Calculated properties

## KSn2(PO4)3 (R-3c)
r2SCAN results
m* of holes parallel to the (001) plane: 2.0 m_0
effective hole mass along the crystallographic c axis: 6.2 m_0